α-Al2O3 (space group R-3c), Ga on Al's site next to La on Al's site, charge 0, atom: Ga with 6 O at 1.88 to 2.07 Å, part of the defect | HSE06 ΔSCF on r²SCAN geometries (remark: such values missed their lab check, which had only other elements) | Ga 2p XPS chemical shift vs. Ga on the Al site (q = 0) -0.12 eV
amorphous 5:1:3 indium-gallium-zinc oxide, In atom (bonded to 5 O; to 4 O without the defect; 3.64 Å from the defect) at an O vacancy (charge 0; the missing O was bonded to 4 In; nearest metals In at 1.8 Å, In at 1.9 Å, In at 1.9 Å, In at 3.6 Å and In at 3.7 Å) | HSE06 on r²SCAN geometries (remark: such values missed their lab check, which had only other elements; a learned potential made the glass; the sign means little, as η is near 1) | indium-115 quadrupolar coupling C_Q 209 MHz